the aqueous reaction HOOCCOOH + Al(OH)2(NHAl(OH)2(H2O))(H2O) → Al(OH)2(OC(O)(C(O)(OH)))(H2O) + Al(OH)2(NH2)(H2O) (undissociated molecules at 1 mol/L in pure water, no explicit solvent) was studied in r2SCAN-D4/SMD//B3LYP-D4 (remark: checked against only a few measurements), where its Gibbs free energy of reaction at 25 °C equals -55.8 kJ mol⁻¹.

IrAl(110)/SiO2(0001) coincidence interface (α-quartz, O-terminated), Co on Ir site (one solute atom per 1.27 nm², matched at 10:6 surface cells, rotated by 0°, SiO2 strained by 1.4% and -0.6%) was studied in PBEsol (remark: the same calculation in r2SCAN missed its lab check; an idealized interface, with no sites tried inside the SiO2; the partner has distorted; the conductor would break within itself first; the fracture surfaces are metastable; the bare oxygen-rich face may have a lower form), where its change in ideal work of separation per segregant atom, Rice-Wang thermodynamic model, segregant on the IrAl fracture surface (negative if embrittling) equals 0.18 eV.

Within binary-encounter-Bethe (BEB) theory on G0W0 levels//ωB97X-D3(BJ), gaseous WCl5(NH2) (name: amidopentachlorotungsten) (remark: not checked against measurements) is found to have a total electron-impact ionization cross section at 100 eV of 24.1 Å², a total electron-impact ionization cross section at 200 eV of 18.7 Å², a total electron-impact ionization cross section at 500 eV of 10.7 Å² and a total electron-impact ionization cross section at 1000 eV of 6.45 Å².

Within HSE06 on r2SCAN geometries, an H atom (neighbours Zn at 1.57 Å (which has 3 O), Zn at 1.73 Å (4 O); nearest O at 2.55 and 2.67 Å) at an O vacancy holding one H (charge -1; as H on metal; the missing O was bonded to 1 Ga and 2 Zn; nearest metals Zn at 1.5 Å, Zn at 2.1 Å, Ga at 2.7 Å, Ga at 2.9 Å and Ga at 3.4 Å) in a-GaZnO (Ga:Zn = 1:1) (remark: such values missed their lab check, which had only other elements; a learned potential made the glass; metals trap two of the electrons) is found to have a ²H quadrupole coupling constant C_Q of 0.084 MHz and an electric field gradient asymmetry parameter of 0.28.

A Si–Be defect pair (Si_Ga–Be_Ga) in beta-Ga2O3 (charge 0, at a 4-fold site of Ga, C1 symmetry, local vibrational mode: the 3rd highest of 4) was studied in HSE06 at r2SCAN's lattice (remark: its lab check passed, but had no case like this; may lie within the host's longitudinal optical band), where its harm. freq. equals 837 cm-1.

WO3(C2H4NO2)(C2H5NO2)⁻ (aq) (octahedral, singlet, ligand bound by 1 amine N and 2 carboxyl O, protonated at amine N; ligand, in any protonation state: glycinate) was studied in B3LYP-D4/C-PCM with 12 explicit outer waters, where its average W–O bond distance for coordinated carboxy groups equals 2.198 Å, its mean W–N_amine distance equals 2.305 Å, its mean W=O distance equals 1.780 Å, its number of hydrogen bonds accepted from the solute by outer-shell water molecules equals 3 and its number of hydrogen bonds accepted from outer-sphere water molecules equals 9.

Within LAK on r2SCAN geometries, an O atom (bonded to 2 In, 1 Ga and 1 Zn; to 1 In, 1 Ga and 1 Zn without the defect; 3.81 Å from the defect) at an O vacancy holding one H (charge -1; as H on metal; the missing O was bonded to 1 In, 1 Ga and 1 Zn; nearest metals Zn at 2.2 Å, Ga at 2.2 Å, In at 2.5 Å, Ga at 2.8 Å and Zn at 3.1 Å) in amorphous oxide with a metal composition of In:Ga:Zn = 1:4:1 (remark: such values missed their lab check; a learned potential made the glass; it may ionize in a larger cell; metals trap two of the electrons, and in HSE06 such forms are almost never as stable as charge +1) is found to have a ¹⁷O NMR quadrupolar coupling parameter C_Q of -4.00 MHz.

An O atom (bonded to 1 Si at 1.58 Å and 1 Ga at 1.85 Å with an angle of 115°; 2.6 Å from the defect's centre; 1.4 Å into the amorphous SiO2 from the interface at the N face (000-1) of GaN) at an O vacancy (charge 0; 1.7 Å into the amorphous SiO2 from the interface at the N face (000-1) of GaN) in a stack of slab of GaN with SiO2-covered polar faces was studied in HSE06 ΔSCF (remark: atoms' shifts narrowly missed their lab check; one small model of the interface), where its core-level shift (CLS) of O 1s from its mean binding energy inside the pristine (defect-free) amorphous SiO2 equals -1.64 eV.

Within DD-PBE0 on HSE06 geometries, a F–Zr defect pair (F_i–Zr_Si) in α-quartz O2Si (P3_221) (charge 0, spin 1/2, about C1 symmetry, nucleus: Zr with 4 O at 1.91 to 2.16 Å and 1 F at 2.07 Å, part of the defect, 2.16 Å from the atom with the most spin) (remark: the isotropic part lacks core polarization) is found to have a Zr-91 spin-dipolar hyperfine constant A_dip (A∥ = A_iso + 2A_dip) of -1.10 MHz.

the reaction Ir(MeCp)(cod)* + H* → Ir(cod)* + MeCpH* on Ir(100) (MeCpH: 1-methylcyclopentadiene, cod: 1,5-cyclooctadiene) was studied in optB88-vdW//rev-vdW-DF2 (remark: this method puts whole depositions too far uphill), where its reaction energy with each species adsorbed separately equals -3.34 eV.

Within r²SCAN, GaSb (F-43m) with Sn replacing 1.56% of the Ga atoms (2.7×10²⁰ cm⁻³) (periodic array of neutral dopants, at the undoped r2SCAN+rVV10 lattice, no spin-orbit coupling) (remark: the same calculation in HSE06 missed its lab check; the sampled k-points may miss some valleys) is found to have a height of the Fermi level above the valence band top of 0.915 eV, an energy upshift ΔE of the fundamental absorption edge of 0.441 eV, a m*e,opt of 0.156 m_e and a bare plasma energy of 1.56 eV.

A free-standing 0.61 nm thick (001) film of PdSi (Pnma) (8 atomic layers, both faces Si-terminated and cut 0.73 Å above the next Pd layer) was studied in RPBE on rescaled r2SCAN geometries (remark: not checked against measurements), where its per-atom excess energy E_exc vs. bulk (0 K) equals 0.406 eV per atom and its (E − E_bulk)/A at 0 K (A the nominal surface area) equals 1.32 J/m2.

Within ωB97M-V/SMD//B3LYP-D4 with no outer waters, the aqueous [Pb(CH2N5)2(H2O)3] complex (roughly square pyramidal, singlet, ligand bound by 2 ring N; ligand, in any protonation state: 5-aminotetrazolate) is found to have a HOMO energy of -8.968 eV, a LUMO energy (may be a diffuse state) of 0.641 eV, a solvation free energy (continuum model) of -227.4 kJ mol⁻¹ and a μ of 23.89 D.

An O atom (neighbours Ga at 2.02 Å (which has 5 O), In at 2.07 Å (5 O), In at 2.11 Å (5 O), Ga at 2.20 Å (5 O); 2.73 Å from the defect) at an O vacancy (charge 0; the missing O was bonded to 2 In and 2 Ga; nearest metals Ga at 1.5 Å, In at 1.9 Å, In at 2.3 Å, Ga at 2.5 Å and Ga at 3.4 Å) in a-InGaO (In:Ga = 1:2) (1 eV broadening, energy scale calibrated to ZnO's measured peak) was studied in r2SCAN with half a core hole (remark: such values missed their lab check; a learned potential made the glass), where its oxygen K-edge XAS onset (0.25 Mb cross-section threshold) equals 531.34 eV, its E_centroid (O K-edge XAS, 528–548 eV) equals 539.12 eV, its O K-edge XANES peak energy (peak 1 of 3) equals 532.8 eV, its O K-edge absorption peak energy (2nd of 3 peaks) equals 534.8 eV and its O K-edge photoabsorption peak location (no. 3 of 3) equals 540.9 eV.

two layers of pseudomorphic Mo on Ru(0001) was studied in PBEsol (remark: the added element's arrangement is assumed), where its E_vac − EF equals 5.1 eV.

Within r²SCAN, an O atom (bonded to 3 In and 1 Zn; 3.66 Å from the defect) at an O vacancy holding two H (charge +2; as one H on metal and a hydroxyl; the missing O was bonded to 1 Ga and 2 Zn; nearest metals Ga at 1.9 Å, Zn at 2.0 Å, Zn at 2.5 Å, Ga at 3.3 Å and Zn at 3.4 Å) in amorphous oxide with a metal composition of In:Ga:Zn = 1:1:2 (remark: such values missed their lab check; a learned potential made the glass) is found to have a ¹⁷O NMR quadrupolar coupling parameter C_Q of -2.12 MHz and an electric field gradient asymmetry parameter of 0.56.